Calculated properties

According to r2SCAN, Pd8Ga2P (C2/m) has an optical dielectric constant (real part, 633 nm) of -4.1 and an imaginary part of the dielectric constant at a wavelength of 633 nm of 20. According to r2SCAN, Y2TiInN (P4/mmm) has an average Bader volume per Y atom of 16.2 Å^3, an average Bader volume per Ti atom of 15.9 Å^3, an average Bader volume per In atom of 36.8 Å^3 and an average Bader volume per N atom of 15.0 Å^3. At the r2SCAN+rVV10 shifted to the HSE06 gap level, RbCeTeCl2 (Cmcm) shows a calculated onset–gap separation (E_onset − E_gap) of 1.15 eV, an energy at which direct absorption first reaches 10 per micrometre of 3.78 eV, a 589 nm absorption coefficient due to k-conserving transitions of 0.056 per μm and an ideal solar cell efficiency for a 0.5 μm thick absorber with direct absorption only of 3.7 %. At the r2SCAN level, Ti4V3Mn5 (Amm2) shows a 11 component of the elastic stiffness tensor in Voigt notation of 235 GPa, a 12 component of the elastic stiffness tensor in Voigt notation of 41.0 GPa, a 13 component of the elastic stiffness tensor in Voigt notation of 72.9 GPa, a 22 component of the elastic stiffness tensor in Voigt notation of 232 GPa, a 23 component of the elastic stiffness tensor in Voigt notation of 38.5 GPa and a 33 component of the elastic stiffness tensor in Voigt notation of 220 GPa. According to r2SCAN+rVV10, CePuH2Br4 (P-6m2) has a ⟨q_Bader⟩(Ce) of 1.87 e, a ⟨q_Bader⟩(Pu) of 1.84 e, a ⟨q_Bader⟩(H) of -0.58 e and a ⟨q_Bader⟩(Br) of -0.64 e. At the r2SCAN level, Hf2FeCoIr2In2 (P-4m2) shows a Hf local moment of -0.05 Bohr magnetons, a Fe local moment of 2.50 Bohr magnetons and a Co local moment of -1.60 Bohr magnetons. According to r2SCAN, YZnIn2 (P4/mmm) (remark: metallic, and in good metals electrons carry most of the heat) has a Pugh ratio (K/G) of 1.46, a compressional wave velocity of 4.24 km/s, a transverse wave speed cT of 2.54 km/s, a Debye sound velocity vD of 2.81 km/s, a θD of 297 K and a minimum lattice thermal conductivity κ_min of 0.65 W/(m·K). At the HSE06 level, CsKPo (P4/nmm) shows a calculated band gap of 2.20 eV. According to r2SCAN+rVV10, K3BiBr6 (P21/c) has a Br 4p-band center vs. VBM (occupied states) of -1.10 eV. According to r2SCAN, NbPd7 (I4/mmm) has an ωp of 3.70 eV, a root-mean-square Fermi velocity of 4.38 ×10⁵ m/s, a ρλ of 17.1 ×10⁻¹⁶ Ω m², a min. plasma freq. of 3.64 eV, a maximum plasma frequency of 3.72 eV and a product of resistivity and electron mean free path along the most favourable axis of 16.9 ×10⁻¹⁶ Ω m². According to HSE06, Li3Sc2PuSe6 (C2/m) has a calculated band gap of 1.99 eV. According to r2SCAN+rVV10, La6P2NTe3 (C2/m) has a DOS at the Fermi level (SOC included) of 0.47 per eV per atom.